First-principles data

formula; theory; remark; result; measured
Ga₀.₈₇₅Al₀.₁₂₅N–Ga₀.₄₃₇₅Al₀.₅₆₂₅N heterointerface on Al₀.₆₈₇₅Ga₀.₃₁₂₅N(0001); HSE06 + SOC; -; "conduction band offset of Ga0.4375Al0.5625N with respect to Ga0.875Al0.125N 0.533 eV; calculated energy gap of Ga0.875Al0.125N 3.56 eV; calculated energy gap of Ga0.4375Al0.5625N 4.50 eV"; -
In0.5625Ga0.4375Sb/In0.1875Al0.8125Sb on In0.375Ga0.625Sb(001); HSE06 + SOC; -; "conduction band offset of In₀.₁₈₇₅Al₀.₈₁₂₅Sb with respect to In₀.₅₆₂₅Ga₀.₄₃₇₅Sb 0.795 eV; valence band offset of In₀.₅₆₂₅Ga₀.₄₃₇₅Sb with respect to In₀.₁₈₇₅Al₀.₈₁₂₅Sb 0.422 eV; calculated energy gap of In₀.₅₆₂₅Ga₀.₄₃₇₅Sb 0.207 eV; calculated energy gap of In₀.₁₈₇₅Al₀.₈₁₂₅Sb 1.42 eV"; -
Cd₀.₆₂₅Zn₀.₃₇₅Se–Zn₀.₃₇₅Cd₀.₁₈₇₅Mg₀.₄₃₇₅Se heterointerface on InP(001); HSE06 + SOC; -; "conduction band offset of Zn0.375Cd0.1875Mg0.4375Se with respect to Cd0.625Zn0.375Se 0.552 eV; valence band offset of Cd0.625Zn0.375Se with respect to Zn0.375Cd0.1875Mg0.4375Se 0.350 eV; calculated energy gap of Cd0.625Zn0.375Se 1.62 eV; calculated energy gap of Zn₀.₃₇₅Cd₀.₁₈₇₅Mg₀.₄₃₇₅Se 2.52 eV"; -
β-Ga₁.₇₅Al₀.₂₅O₃–β-Ga₂O₃ heterointerface on β-Ga₂O₃(001); a dielectric-dependent hybrid + SOC; -; "conduction band offset of β-Ga2O3 with respect to β-Ga1.75Al0.25O3 -0.177 eV; calculated energy gap of β-Ga1.75Al0.25O3 5.23 eV; calculated energy gap of β-Ga₂O₃ 5.04 eV"; -
In₀.₂₅Ga₀.₇₅As₀.₁₂₅P₀.₈₇₅–In₀.₁₈₇₅Al₀.₃₁₂₅Ga₀.₅As heterointerface on GaAs(001); HSE06 + SOC; -; "conduction band offset of In₀.₁₈₇₅Al₀.₃₁₂₅Ga₀.₅As with respect to In₀.₂₅Ga₀.₇₅As₀.₁₂₅P₀.₈₇₅ -0.0938 eV; valence band offset of In₀.₂₅Ga₀.₇₅As₀.₁₂₅P₀.₈₇₅ with respect to In₀.₁₈₇₅Al₀.₃₁₂₅Ga₀.₅As -0.235 eV; calculated energy gap of In₀.₂₅Ga₀.₇₅As₀.₁₂₅P₀.₈₇₅ 1.88 eV; calculated energy gap of In₀.₁₈₇₅Al₀.₃₁₂₅Ga₀.₅As 1.55 eV"; -
BaZrO₃–BiScO₃ heterointerface on LaInO₃(001); a dielectric-dependent hybrid + SOC; this method failed a lab check: barrier for electrons; conduction band offset of BiScO₃ with respect to BaZrO₃ -1.02 eV; -
SrZrO₃–KNb₀.₂₅Ta₀.₇₅O₃ heterointerface on PbHfO₃(001); a dielectric-dependent hybrid + SOC; this method failed a lab check: barrier for electrons; conduction band offset of KNb0.25Ta0.75O3 with respect to SrZrO3 -2.07 eV; -
Si0.25Ge0.75/Ge0.90625Sn0.09375 on Ge(001); HSE06 + SOC; -; "conduction band offset of Ge₀.₉₀₆₂₅Sn₀.₀₉₃₇₅ with respect to Si₀.₂₅Ge₀.₇₅ 0.0203 eV; valence band offset of Si₀.₂₅Ge₀.₇₅ with respect to Ge₀.₉₀₆₂₅Sn₀.₀₉₃₇₅ -0.349 eV; calculated energy gap of Si₀.₂₅Ge₀.₇₅ 0.788 eV; calculated energy gap of Ge₀.₉₀₆₂₅Sn₀.₀₉₃₇₅ 0.459 eV"; -
Cd₀.₂₅Zn₀.₇₅Se–Zn₀.₇₅Cd₀.₂₅Se₀.₈₇₅Te₀.₁₂₅ heterointerface on InP(001); HSE06 + SOC; -; "conduction band offset of Zn0.75Cd0.25Se0.875Te0.125 with respect to Cd0.25Zn0.75Se 0.0298 eV; valence band offset of Cd0.25Zn0.75Se with respect to Zn0.75Cd0.25Se0.875Te0.125 -0.191 eV; calculated energy gap of Cd0.25Zn0.75Se 1.86 eV; calculated energy gap of Zn₀.₇₅Cd₀.₂₅Se₀.₈₇₅Te₀.₁₂₅ 1.70 eV"; -
Zn₀.₂₅Cd₀.₃₁₂₅Mg₀.₄₃₇₅S–ZnSe₀.₃₇₅S₀.₆₂₅ heterointerface on Zn₀.₆₈₇₅Cd₀.₃₁₂₅S(001); HSE06 + SOC; -; "conduction band offset of ZnSe0.375S0.625 with respect to Zn0.25Cd0.3125Mg0.4375S 0.251 eV; valence band offset of Zn0.25Cd0.3125Mg0.4375S with respect to ZnSe0.375S0.625 -0.691 eV; calculated energy gap of Zn₀.₂₅Cd₀.₃₁₂₅Mg₀.₄₃₇₅S 3.25 eV; calculated energy gap of ZnSe0.375S0.625 2.81 eV"; -
Al₀.₅₆₂₅Ga₀.₄₃₇₅As₀.₉₃₇₅Sb₀.₀₆₂₅–GaSb₀.₁₂₅As₀.₈₇₅ heterointerface on InP(001); HSE06 + SOC; -; "conduction band offset of GaSb0.125As0.875 with respect to Al0.5625Ga0.4375As0.9375Sb0.0625 -0.535 eV; valence band offset of Al0.5625Ga0.4375As0.9375Sb0.0625 with respect to GaSb0.125As0.875 -0.342 eV; calculated energy gap of Al₀.₅₆₂₅Ga₀.₄₃₇₅As₀.₉₃₇₅Sb₀.₀₆₂₅ 1.45 eV; calculated energy gap of GaSb0.125As0.875 0.569 eV"; -
LaScO₃–Bi₀.₅Y₀.₅ScO₃ heterointerface on GdScO₃(001); a dielectric-dependent hybrid + SOC; this method failed a lab check: barrier for electrons; conduction band offset of Bi0.5Y0.5ScO3 with respect to LaScO3 -1.16 eV; -
Ga₀.₅₆₂₅In₀.₄₃₇₅As–In₀.₄₃₇₅Al₀.₅₆₂₅As₀.₈₇₅Sb₀.₁₂₅ heterointerface on In₀.₃₇₅Al₀.₆₂₅As(001); HSE06 + SOC; -; "conduction band offset of In0.4375Al0.5625As0.875Sb0.125 with respect to Ga0.5625In0.4375As 0.573 eV; valence band offset of Ga0.5625In0.4375As with respect to In0.4375Al0.5625As0.875Sb0.125 0.0563 eV; calculated energy gap of Ga0.5625In0.4375As 0.719 eV; calculated energy gap of In₀.₄₃₇₅Al₀.₅₆₂₅As₀.₈₇₅Sb₀.₁₂₅ 1.35 eV"; -
ZnO–Mg₀.₁₈₇₅Cd₀.₁₂₅Zn₀.₆₈₇₅O heterointerface on ZnO(101̄0); HSE06 + SOC; -; "conduction band offset of Mg₀.₁₈₇₅Cd₀.₁₂₅Zn₀.₆₈₇₅O with respect to ZnO -0.0952 eV; calculated energy gap of ZnO 2.47 eV; calculated energy gap of Mg₀.₁₈₇₅Cd₀.₁₂₅Zn₀.₆₈₇₅O 2.53 eV"; -
Al₀.₆₂₅Ga₀.₃₇₅As₀.₅Sb₀.₅–InP₀.₅As₀.₅ heterointerface on InP(001); HSE06 + SOC; -; "conduction band offset of InP0.5As0.5 with respect to Al0.625Ga0.375As0.5Sb0.5 -0.965 eV; valence band offset of Al0.625Ga0.375As0.5Sb0.5 with respect to InP0.5As0.5 0.241 eV; calculated energy gap of Al₀.₆₂₅Ga₀.₃₇₅As₀.₅Sb₀.₅ 1.56 eV; calculated energy gap of InP0.5As0.5 0.834 eV"; -
Cd₀.₂₅Mg₀.₇₅S₀.₃₇₅Se₀.₃₁₂₅Te₀.₃₁₂₅–In₀.₁₈₇₅Al₀.₈₁₂₅As₀.₃₇₅Sb₀.₆₂₅ heterointerface on GaSb(110); HSE06 + SOC; this method failed a lab check: barrier for electrons; conduction band offset of In₀.₁₈₇₅Al₀.₈₁₂₅As₀.₃₇₅Sb₀.₆₂₅ with respect to Cd₀.₂₅Mg₀.₇₅S₀.₃₇₅Se₀.₃₁₂₅Te₀.₃₁₂₅ 0.463 eV; -
In₀.₉₃₇₅Al₀.₀₆₂₅As₀.₈₇₅Sb₀.₁₂₅–InSb₀.₂₅As₀.₇₅ heterointerface on GaSb(001); HSE06 + SOC; -; "conduction band offset of InSb0.25As0.75 with respect to In0.9375Al0.0625As0.875Sb0.125 -0.0279 eV; valence band offset of In0.9375Al0.0625As0.875Sb0.125 with respect to InSb0.25As0.75 -0.164 eV; calculated energy gap of In₀.₉₃₇₅Al₀.₀₆₂₅As₀.₈₇₅Sb₀.₁₂₅ 0.250 eV; calculated energy gap of InSb0.25As0.75 0.0587 eV"; -
GaAs0.875Sb0.125/In0.125Ga0.875As on In0.125Ga0.875As(001); HSE06 + SOC; -; "conduction band offset of In₀.₁₂₅Ga₀.₈₇₅As with respect to GaAs₀.₈₇₅Sb₀.₁₂₅ -0.0867 eV; valence band offset of GaAs₀.₈₇₅Sb₀.₁₂₅ with respect to In₀.₁₂₅Ga₀.₈₇₅As 0.144 eV; calculated energy gap of GaAs₀.₈₇₅Sb₀.₁₂₅ 0.994 eV; calculated energy gap of In₀.₁₂₅Ga₀.₈₇₅As 1.05 eV"; -
In0.375Ga0.625As/In0.1875Al0.1875Ga0.625As on GaAs(001); HSE06 + SOC; -; "conduction band offset of In₀.₁₈₇₅Al₀.₁₈₇₅Ga₀.₆₂₅As with respect to In₀.₃₇₅Ga₀.₆₂₅As 0.339 eV; valence band offset of In₀.₃₇₅Ga₀.₆₂₅As with respect to In₀.₁₈₇₅Al₀.₁₈₇₅Ga₀.₆₂₅As 0.174 eV; calculated energy gap of In₀.₃₇₅Ga₀.₆₂₅As 0.823 eV; calculated energy gap of In₀.₁₈₇₅Al₀.₁₈₇₅Ga₀.₆₂₅As 1.34 eV"; -
Ga₀.₇₅In₀.₂₅Sb–AlSb heterointerface on InP₀.₈₁₂₅Sb₀.₁₈₇₅(001); HSE06 + SOC; -; "conduction band offset of AlSb with respect to Ga0.75In0.25Sb 0.315 eV; valence band offset of Ga0.75In0.25Sb with respect to AlSb 0.516 eV; calculated energy gap of Ga0.75In0.25Sb 0.455 eV; calculated energy gap of AlSb 1.29 eV"; -
ZnTe/CdSe on GaSb(110); HSE06 + SOC; -; "conduction band offset of CdSe with respect to ZnTe -1.33 eV; valence band offset of ZnTe with respect to CdSe 0.762 eV; calculated energy gap of ZnTe 1.95 eV; calculated energy gap of CdSe 1.39 eV"; "the interface of ZnTe with CdSe: conduction band offset 1.35 eV (ZnTe's edge is the higher, film); the interface of ZnTe with CdSe (zincblende): valence band offset 0.64 eV (in size, film, type II alignment, x-ray photoelectron spectroscopy)"
AlP0.25Sb0.75/Hg0.4375Zn0.125Mg0.4375S0.75Te0.25 on InP(110); HSE06 + SOC; this method failed a lab check: barrier for electrons; conduction band offset of Hg₀.₄₃₇₅Zn₀.₁₂₅Mg₀.₄₃₇₅S₀.₇₅Te₀.₂₅ with respect to AlP₀.₂₅Sb₀.₇₅ -0.741 eV; -
AlSb–GaSb₀.₉₃₇₅As₀.₀₆₂₅ heterointerface on InAs(110); HSE06 + SOC; -; "conduction band offset of GaSb0.9375As0.0625 with respect to AlSb -0.442 eV; valence band offset of AlSb with respect to GaSb0.9375As0.0625 -0.376 eV; calculated energy gap of AlSb 1.36 eV; calculated energy gap of GaSb0.9375As0.0625 0.544 eV"; -
GaAs–GaP₀.₈₇₅As₀.₁₂₅ heterointerface on AlP(001); HSE06 + SOC; -; "conduction band offset of GaP0.875As0.125 with respect to GaAs 0.0658 eV; valence band offset of GaAs with respect to GaP0.875As0.125 0.611 eV; calculated energy gap of GaAs 1.47 eV; calculated energy gap of GaP0.875As0.125 2.15 eV"; -
Ge₀.₆₅₆₂₅Si₀.₃₄₃₇₅–Ge₀.₁₅₆₂₅Si₀.₈₄₃₇₅ heterointerface on Si(110); HSE06 + SOC; -; "conduction band offset of Ge0.15625Si0.84375 with respect to Ge0.65625Si0.34375 -0.0886 eV; valence band offset of Ge0.65625Si0.34375 with respect to Ge0.15625Si0.84375 0.541 eV; calculated energy gap of Ge0.65625Si0.34375 0.541 eV; calculated energy gap of Ge0.15625Si0.84375 0.993 eV"; -
Si–Ge₀.₈₁₂₅Si₀.₁₈₇₅ heterointerface on Si₀.₅Ge₀.₅(001); HSE06 + SOC; -; "conduction band offset of Ge0.8125Si0.1875 with respect to Si 0.610 eV; valence band offset of Si with respect to Ge0.8125Si0.1875 -0.590 eV; calculated energy gap of Si 0.793 eV; calculated energy gap of Ge0.8125Si0.1875 0.812 eV"; -
ZnS0.875Te0.125/Hg0.25Zn0.75S0.9375Te0.0625 on Zn0.75Cd0.25S(001); HSE06 + SOC; -; "conduction band offset of Hg₀.₂₅Zn₀.₇₅S₀.₉₃₇₅Te₀.₀₆₂₅ with respect to ZnS₀.₈₇₅Te₀.₁₂₅ -0.666 eV; valence band offset of ZnS₀.₈₇₅Te₀.₁₂₅ with respect to Hg₀.₂₅Zn₀.₇₅S₀.₉₃₇₅Te₀.₀₆₂₅ 0.0444 eV; calculated energy gap of ZnS₀.₈₇₅Te₀.₁₂₅ 2.60 eV; calculated energy gap of Hg₀.₂₅Zn₀.₇₅S₀.₉₃₇₅Te₀.₀₆₂₅ 1.98 eV"; -
Ge–Si heterointerface on Si₀.₁₈₇₅Ge₀.₈₁₂₅(001); HSE06 + SOC; -; "conduction band offset of Si with respect to Ge -0.740 eV; valence band offset of Ge with respect to Si 0.619 eV; calculated energy gap of Ge 0.710 eV; calculated energy gap of Si 0.589 eV"; "the interface of Si with Ge: conduction band offset 0.15 eV (in size, n-N isotype heterojunction, C-V intercept), valence band offset 0.4 eV (Ge's edge is the higher, (111) face, approximate; Ge vacuum-deposited on cleaved Si(111) 2x1, photoemission yield spectroscopy)"
In₀.₁₂₅Ga₀.₈₇₅As₀.₄₃₇₅P₀.₅₆₂₅–Ge heterointerface on Ge(110); HSE06 + SOC; this method failed a lab check: barrier for electrons; conduction band offset of Ge with respect to In₀.₁₂₅Ga₀.₈₇₅As₀.₄₃₇₅P₀.₅₆₂₅ -0.133 eV; -
Sn₀.₀₃₁₂₅Ge₀.₉₆₈₇₅–Ga₀.₉₃₇₅In₀.₀₆₂₅As heterointerface on GaAs(110); HSE06 + SOC; this method failed a lab check: barrier for electrons; conduction band offset of Ga0.9375In0.0625As with respect to Sn0.03125Ge0.96875 0.0150 eV; -
CdS0.25Se0.4375Te0.3125/In0.75Al0.25As0.75Sb0.25 on GaSb(110); HSE06 + SOC; this method failed a lab check: barrier for electrons; conduction band offset of In₀.₇₅Al₀.₂₅As₀.₇₅Sb₀.₂₅ with respect to CdS₀.₂₅Se₀.₄₃₇₅Te₀.₃₁₂₅ -0.0429 eV; -
InP/GaAs on In0.0625Ga0.9375As(001); HSE06 + SOC; -; "conduction band offset of GaAs with respect to InP 0.120 eV; valence band offset of InP with respect to GaAs -0.305 eV; calculated energy gap of InP 1.42 eV; calculated energy gap of GaAs 1.24 eV"; the interface of InP with GaAs: conduction band offset 0.43 eV (in size)